[PBEsol+DMFT] Heusler NbCo2Al (space group Fm-3m, no. 225), Cd on the Nb site, 1-in-8 replacement: maximum long-time d-shell magnetic moment in the paramagnetic phase = 0.582 μ_B, max. instantaneous d moment = 1.706 μ_B
[r²SCAN] La2RhAu3Zn4 (space group P-4m2, no. 115), neutral vacancy on the Zn sublattice (site 1 of 3), calculated in a cell of 30 atoms: mean radial displacement of the defect's first coordination shell (positive outward) = -0.037 Å, largest displacement of a host atom = 0.048 Å
[LDA] K2NbSnO6 (space group Fm-3m): density of states N(E) averaged over approximately EF ± 0.4 eV = 0.487 states/eV per atom
[r²SCAN] tetragonal scheelite LuNbO4 (001) surface, 5.4-Å-thick slab: CBM depth below vacuum = 3.01 eV
[SCAN+rVV10] SnGe2SiTe4S4 (space group P2): average electron effective mass = 0.33 mₑ
[r²SCAN] VNi (space group P4/mmm), (110) surface, 10.6 Å film: E_surf = 2.92 J/m^2
[HSE06] Ba2CaS3 (100) surface (space group Immm, no. 71), 8.6-Å-thick slab: CBM depth below vacuum = 1.48 eV
[r²SCAN] Na2TaNbO6 (space group R3, no. 146): average high-frequency dielectric constant = 4.735, directionally averaged long-wavelength refractive index = 2.176, refractive index difference ne − no = -0.039